DFT results

According to rev-vdW-DF2, the reaction Mo(cyclo[CCHCHCHCHCH])* → Mo* + cyclo[CCHCHCHCHCH]* on Mo(321) precovered with 7.2 C per nm² (supercell area of 1.11 nm²) (remark: the barrier may be far too high, as the path may not begin at the reactant's lowest pose; the surface itself rearranges) has a Mo-C distance in the transition state (breaking bond) of 2.52 Å, a magnitude of the transition state's imaginary frequency (rigid slab) of 37 cm-1, a net Bader charge on the adsorbate in the transition state of 0.18 e and a zero-point correction to the forward barrier of 0.06 eV.